1. MoB2O6 (Cm): r2SCAN calculated least direct gap 3.64 eV
2. AuLi2F6 (P4_2/mnm): r2SCAN largest atomic moment 0.40 μB, magnetisation 0.00 T, lead of parallel spins over the best other order -28 meV per magnetic atom
3. BaFe2Se4 (I422): r2SCAN magnetic moment 0.0 μB per atom
4. FeLi2F4 (P-42m): r2SCAN+U calculated band gap 3.0 eV
5. Ni2Sb2Se5 (P3m1): r2SCAN+rVV10 magnetic moment 0.0 μB per atom
6. Si3PCl (Pca21): r2SCAN+rVV10 formation energy -0.4 eV per atom
7. Ba3Ni2O5 (P4/nmm): r2SCAN+U magnetic moment 0.0 μB per atom
8. Zr4W4Re5 (C2/m): r2SCAN shear modulus 90 GPa, Young's modulus 241 GPa
9. TaTiB4 (Immm): r2SCAN density 8.54 g/cm³, cohesive energy 7.17 eV/atom, states at Fermi level 0.232 per eV per atom
10. MnY6Te2 (P-62m), j: 0.95, double counting: fixed, bands: r2scan, kelvin: 600: r2SCAN+DMFT at 600 K with J = 0.95 eV and a fixed double counting magnetic ions' share of the states at the poorer edge of the gap by DMFT, taken as 0 if there is no gap or a wide band sets it 0.00 %
11. Zn2AlO6As (Cmcm): r2SCAN+rVV10 calculated band gap 2.5 eV
12. GaSnTe (R-3m): r2SCAN+rVV10 density 5.44 g/cm³, energy above competing phases 78 meV/atom, cohesive energy 3.20 eV/atom, states at Fermi level 0.05 per eV per atom
13. InAcTeSe (I-4m2): rev-vdW-DF2 volume 36 Å³ per atom
14. V3O4 (I4_132), element: Li: r2SCAN mean binding energy of Li in the voids 1.78 eV, mean voltage on filling with Li 1.78 V, swelling on filling with Li 1.8 %, Li atoms taken up per formula unit 0.75, energy above rivals once filled with Li 28 meV per atom
15. CoNi2S6 (P2_1/c): r2SCAN bulk modulus 98 GPa
16. RuY2O7 (P-1): r2SCAN+rVV10 volume 14 Å³ per atom
17. CaNi2SiH (Cmcm): r2SCAN density 4.93 g/cm³, energy above competing phases 2 meV/atom, cohesive energy 4.27 eV/atom, states at Fermi level 0.30 per eV per atom
18. BaCaPb2Sn2 (P-3m1): r2SCAN shear modulus 18 GPa, Young's modulus 46 GPa
19. Co2MnTa (Fm-3m): r2SCAN shear modulus 102 GPa, Young's modulus 263 GPa
20. Fe8P (P6_3/mmc): r2SCAN bulk modulus 163 GPa
21. LiLaGe (F-43m), no spin: r2SCAN shear modulus 27.1 GPa, Young's modulus 69.8 GPa
22. PtMn2SrTe6 (Pm): r2SCAN formation energy -0.7 eV per atom
23. Si4C2ON2 (Pnma): r2SCAN shear modulus 113 GPa, Young's modulus 261 GPa
24. VMnO2 (R-3m): r2SCAN density 5.61 g/cm³, energy above competing phases 110 meV/atom, cohesive energy 5.45 eV/atom